La3BiS2 [P-3m1], (11-20) surface, 6.4 Å film by r²SCAN+SOC → density of states within about 0.2 eV of the Fermi level 0.453 states/eV per atom
Pd5 Ti3 [P4/mmm, #123], beryllium at the palladium position (next to 2 Pd and 8 Ti), 20% Be-doped by SCAN → density of states within about 0.4 eV of the Fermi level 0.498 states/eV per atom
Ca1 Cu2 O4 Sb2 Se2 [I4/mmm, #139], neutral copper-site vacancy, 44-atom supercell by rVV10 (remark: doubtful: it relaxed to a cell whose proportions differ from the given one's by over 8%) → density of states within about 0.4 eV of the Fermi level 0.470 states/eV per atom
nickel(IV) oxide, nitrogen at the oxygen position in a sheet, 1 of 24 replaced by r²SCAN+rVV10 → net spin moment of the cell 1 μB, largest spin moment on one atom 0.561 μB
Ca2RuAg3O6 [C2/m], Hg substituting for Ag (3-fold site), 1 in 9 by HSE06 hybrid DFT (remark: not the ground state; doubtful: the k-mesh, or the interpolation on it, may be too coarse) → calculated widest gap near the Fermi level 0.808 eV, calculated gap between filled and empty levels 0.164 eV
Sc3 Se2 Te2(110) surface [C2/m, #12], d_slab = 11.1 Å by HSE06 hybrid DFT (remark: doubtful: it includes the strain energy of another functional's geometry) → surface energy 0.60 J/m2
Al1 Co2 Zr2(010) surface [Immm, #71], d_slab = 15.6 Å by DFT (PBEsol) → calculated band gap 0.00 eV
Ni2 Pt1 Ru1(100) surface [I4̄m2, #119], d_slab = 7.3 Å by r2SCAN meta-GGA → density of states within about 0.2 eV of the Fermi level 1.589 states/eV per atom
antimony oxysulfide(110) surface [Cmc2₁, #36], d_slab = 14.8 Å by r2SCAN meta-GGA (remark: doubtful: it includes the strain energy of another functional's geometry) → surface energy 0.05 J/m2
2H beta-gallium(II) selenide, boron at the gallium position, 1 of 16 replaced by r²SCAN+D3(BJ) → lattice constant a 3.725 Å, lattice constant c 16.01 Å, mean distance from the doped site to its 4 nearest neighbours 2.148 Å, change in volume per atom -2.198 %
Ag1 Au6 In2 Sb1 [Cm, #8], neutral indium-site vacancy (10-fold site), 30-atom supercell, referenced to the pure elements by HSE06 hybrid DFT (remark: doubtful: it includes the strain energy of another functional's geometry) → formation energy 1.21 eV
Al1 Ga4 P3 Sb2 [Cm, #8] by HSE06 hybrid DFT → calculated band gap 1.20 eV